DFT results

The (100) face of Co2Hf2In (P4/mbm) (10.6 Å slab) was studied in DFT (LDA), where its density of states within about 0.2 eV of the Fermi level equals 0.674 states/eV per atom.
Zr4AsN2S (P-6m2) was studied in DFT (PBEsol), where its density of states within about 0.2 eV of the Fermi level equals 0.371 states/eV per atom, its shear modulus (Hill average) equals 108.5 GPa, its Young's modulus (Hill average) equals 272.6 GPa, its elastic constant C11 equals 293.6 GPa, its elastic constant C12 equals 111.4 GPa and its elastic constant C13 equals 137.0 GPa.